Simulation summary

At the MACE-MPA-0 (machine-learned potential) level, LiPd7 (Fm-3m) shows an energy of formation of -0.15 eV/atom. At the PBEsol level, OsSe2 (P42/mnm) shows a density of 9.632 g/cm³, a mean distance to the nearest neighbour of 2.433 Å, a lattice constant a of 5.574 Å, a lattice constant c of 3.864 Å and a mean distance from the Se site to its 3 nearest neighbours of 2.445 Å. At the PBEsol level, MoVC2 (R3m) shows a lowest optical phonon at the zone centre (negative if imaginary) of 120.3 cm⁻¹. According to PBEsol, ordered Ge0.5Si0.5O2 (I-4) has a mean electron mass of 0.55 m_e. According to PBEsol, InPd (P-6m2) (remark: without LO-TO splitting) has a top optical phonon of 201 cm-1. At the PBE level, CoNiAl2 (P4/mmm) (remark: doubtful: it includes the strain energy of another functional's geometry) shows an energy of mixing from NiAl and CoAl in the Pm-3m structure of 14.26 meV/atom. According to PBEsol, SrAl2Si2 (P-3m1) has a resistivity times mean free path, ρλ (along c) of 100.3 10⁻¹⁶ Ω m². At the HSEsol level, HfAu2Sn (Fm-3m) shows a calculated band gap of 0.00 eV. According to PBEsol, osmium(IV) oxide (OsO2) (P4_2/mnm) (-1.5% isotropic strain within the (110) plane) has a density of states within about 0.2 eV of the Fermi level of 0.487 states/eV per atom, a Drude plasma energy (mean over directions) of 3.569 eV, a resistivity times mean free path, ρλ (mean over directions) of 14.16 10⁻¹⁶ Ω m², an energy relative to the unstrained cell of 12.30 meV/atom and a mean in-plane stress, positive in tension of -12.79 GPa. At the r2SCAN level, LiCu2Al (Fm-3m) shows a volume of 12.4 Å³/atom. At the PBEsol level, ZnSiN2 (R3m) (-3% biaxial strain in the (0001) plane) shows a shear modulus (Hill average) of 97.07 GPa, a Young's modulus (Hill average) of 253.9 GPa, an elastic constant C11 of 386.6 GPa, an elastic constant C12 of 150.6 GPa and an elastic constant C13 of 119.1 GPa. At the PBEsol level, TaTiNbN3 (I4mm) shows a density of states within about 0.2 eV of the Fermi level of 0.428 states/eV per atom, a shear modulus (Hill average) of 172.6 GPa, a Young's modulus (Hill average) of 440.9 GPa, an elastic constant C11 of 551.3 GPa, an elastic constant C12 of 310.8 GPa and an elastic constant C13 of 124.8 GPa.